With optB88-vdW//rev-vdW-DF2, we obtain for the reaction Mo(N(CH3)2)4* → Mo(N(CH3)2)3* + N(CH3)2* on Mo(110) precovered with 4.6 NH per nm² (A = 1.75 nm²) (remark: the same calculation in rev-vdW-DF2 missed its lab check on clean surfaces' barriers; the top lies below the separated reactants or products) an activation barrier from the adsorbed reactant of -0.02 eV, an energy of the transition state relative to the gas-phase reactant of -2.95 eV and an energy of the transition state less that on the clean surface, both relative to the gas of 0.98 eV.

Calculations on the reaction cyclo[C(CH2CH3)(O)CCCCH]* → CH3CH2C(C)(O)CHCC* on Ru(10-15) with r2SCAN+rVV10//rev-vdW-DF2 (remark: the same calculation in rev-vdW-DF2 missed its lab check; the barrier may be too low, as DFT didn't follow the whole path) yield an activation barrier from the adsorbed reactant of 0.29 eV.

Calculations on loss of one B atom from adsorbed BBB to the surface, forming B2* and B*, on Al-terminated CuAl2(001) (θ phase) with rev-vdW-DF2 (remark: this method missed its lab check; the saddle has no imaginary mode on a rigid slab) yield an activation barrier from the adsorbed reactant of 0.74 eV.

Calculations on the reaction Ir(CH3C(O)CC(CH3)O)(C2H4)2* → Ir(C2H4)2* + CH3C(O)CC(CH3)O* on Ir(211) with optB88-vdW//rev-vdW-DF2 (remark: the same calculation in rev-vdW-DF2 missed its lab check) yield an activation barrier from the adsorbed reactant of 0.24 eV.

Calculations on the surface reaction CHOH(a) → CH(a) + OH(a) on NiSi(010) terminated by both Ni and Si atoms (cell with b < a < c) with rev-vdW-DF2 (remark: this method missed its lab check) yield an activation barrier from the adsorbed reactant of 0.30 eV.

Calculations on Mo(PF3)4* → Mo(PF3)3* + PF3* on hex. MoSi2(10-11) (Si-term.) with optB88-vdW//rev-vdW-DF2 (remark: the same calculation in rev-vdW-DF2 missed its lab check) yield an activation barrier from the adsorbed reactant of 0.56 eV.

With optB88-vdW//rev-vdW-DF2, we obtain for the loss of one H atom from adsorbed CHCHCHCHCHCHCHCH to the Cu(111) surface, leaving CHCHCHCHCHCHCCH* and H* (remark: the same calculation in rev-vdW-DF2 missed its lab check) an activation barrier from the adsorbed reactant of 1.54 eV.